First-principles data

r2SCAN predicts that Co1 Ir6 Ni5 in Immm, orthorhombic has a 3d-projected local density of states at the Fermi level per eV per cobalt atom of 0.63, a 3d-projected local density of states at the Fermi level per eV per nickel atom of 0.59 and a 5d-projected local density of states at the Fermi level per eV per iridium atom of 0.91.